Computed values

Calculations on LiCu4BiO4 [C2] (-0.5% biaxial strain in the (001) plane) with PBEsol yield a mean electron effective mass of 0.94 m_e.
Calculations on ordered GeHf0.5Ti0.5O3 [Fm-3m] with RPBE yield a mean electron effective mass of 0.28 m_e.
With PBEsol, we obtain for OII-hafnium oxide a mean electron effective mass of 0.87 m_e.
Calculations on ordered W0.25Mo0.75O3 [Pm] with LDA yield a mean electron effective mass of 0.84 m_e.
With PBEsol, we obtain for lutetium tantalate [P-4m2] (remark: doubtful) a mean electron effective mass of 0.62 m_e.
Calculations on Be5O6Zn [Cm] with PBE yield a mean electron effective mass of 0.58 m_e.
Calculations on O6SW [P4mm] with PBE+U yield a mean electron effective mass of 1.25 m_e.
With LDA, we obtain for CdO4Sc2 [Fd-3m] a mean electron effective mass of 0.34 m_e.
With PBEsol, we obtain for ordered K0.5Li0.5Ta0.5Nb0.5O3 [R3] a mean electron effective mass of 1.23 m_e.
Calculations on β-tridymite SiO2 [P63/mmc] (+1.6% biaxial strain in the (10-10) plane, other dimensions held) with PBE+D3(BJ) yield a mean electron effective mass of 0.58 m_e. Experimentally, SiO2 (amorphous) has an electron mass of 0.5 m_e (film, tunnelling effective mass, thermally grown thin oxide, Fowler-Nordheim tunnelling).
With PBE, we obtain for ordered In0.2Al0.8P [R3m] (-1% uniaxial strain parallel to [0001]) (remark: doubtful: the differences between the cells may be largely numerical noise or rounding) a mean electron effective mass of 0.35 m_e.
With r2SCAN+rVV10, we obtain for ordered KTa0.5Nb0.5O3 [R3m] (at 4 GPa) a mean electron effective mass of 0.48 m_e.
With PBEsol, we obtain for HInO2 [Pmn21] (+3% uniaxial strain along [001]) a mean electron effective mass of 0.23 m_e.
Calculations on Ge2Sc2Te5 [P-3m1] (biaxially strained by -3% in the (0001) plane) with LDA yield a mean electron effective mass of 0.66 m_e.
With PBE, we obtain for α-silicon nitride [P31c] (biaxially strained by +0.5% in the (0001) plane) a mean electron effective mass of 0.72 m_e. In experiments on Si3N4 (amorphous), the electron mass is 0.5 m_e (film, approximate value).
With PBEsol, we obtain for O6PbSnTiZr [Imm2] (biaxially strained by -2.4% in the (001) plane) (remark: doubtful: the cell isn't fully relaxed) a mean electron effective mass of 1.00 m_e.